{"formula": "Lu4AlNbO10", "sg": "Cc", "case": "+1.5% biaxial strain in the (001) plane", "xc": "r2SCAN+D3(BJ)", "remark": "doubtful", "hole mass (harmonic mean over directions) [m_e]": 3.642}